HfMgO4Zn in Cm
functional: HSE
remark: doubtful: it includes the strain energy of another functional's geometry
formation energy referenced to the C2/m phases of Zn2HfO4 and Mg2HfO4: 2.311 meV atom⁻¹